Computed values

At the r2SCAN+rVV10 on rescaled r2SCAN geometries level, F trapped at a vacancy of Ru in RuSi (ruthenium monosilicide) (#221) (F next to 3 Si and 1 Ru) (remark: not checked against measurements) shows a binding energy of interstitial fluorine to the vacancy excluding ZPE (positive for attraction) of 2.81 eV and a F–vacancy binding energy (relative to interstitial F, positive for attraction, with r2SCAN ZPE correction) of 2.85 eV.
According to PBEsol on rescaled r2SCAN geometries, F trapped at a vacancy of Rh in RhAl (rhodium aluminide) (#221) (F next to 2 Al) (remark: not checked against measurements) has a binding energy of interstitial fluorine to the vacancy excluding ZPE (positive for attraction) of 2.95 eV and a F–vacancy binding energy (relative to interstitial F, positive for attraction, with r2SCAN ZPE correction) of 2.97 eV.
According to r2SCAN+rVV10 on rescaled r2SCAN geometries, F trapped at a vacancy of Ni in Ni3Al (trinickel aluminide) (#221) (F next to 1 Al and 2 Ni) (remark: not checked against measurements; run without spin, though r2SCAN would give the crystal moments) has a binding energy of interstitial fluorine to the vacancy excluding ZPE (positive for attraction) of 2.50 eV and a F–vacancy binding energy (relative to interstitial F, positive for attraction, with r2SCAN ZPE correction) of 2.54 eV.
At the r²SCAN level, F trapped at a vacancy of Co in CoAl (cobalt aluminide) (#221) (F next to 1 Co and 4 Al) (remark: not checked against measurements; run without spin, though r2SCAN would give the crystal moments) shows a binding energy of interstitial fluorine to the vacancy excluding ZPE (positive for attraction) of 2.81 eV and an Eb of interstitial F to the vacancy (with ZPE, Eb > 0 for attraction) of 2.85 eV.
According to r2SCAN+rVV10 on rescaled r2SCAN geometries, F trapped at a vacancy of Mo in Mo3Al (Pm-3n) (F next to 1 Al and 2 Mo) (remark: not checked against measurements) has a binding energy of interstitial fluorine to the vacancy excluding ZPE (positive for attraction) of 3.19 eV and a F–vacancy binding energy (relative to interstitial F, positive for attraction, with r2SCAN ZPE correction) of 3.23 eV.
According to RPBE on rescaled r2SCAN geometries, F trapped at a vacancy of Ti in TiN (titanium nitride) (#225) (F next to 3 Ti and 4 N) (remark: not checked against measurements) has a binding energy of interstitial fluorine to the vacancy excluding ZPE (positive for attraction) of 1.81 eV and a F–vacancy binding energy (relative to interstitial F, positive for attraction, with r2SCAN ZPE correction) of 1.83 eV.
At the r2SCAN+rVV10 on rescaled r2SCAN geometries level, F trapped at a vacancy of Al in TiAl (titanium aluminide) (#123) (F next to 4 Ti) (remark: not checked against measurements; run without spin, though r2SCAN would give the crystal moments) shows a binding energy of interstitial fluorine to the vacancy excluding ZPE (positive for attraction) of 2.03 eV and a F–vacancy binding energy (relative to interstitial F, positive for attraction, with r2SCAN ZPE correction) of 2.04 eV.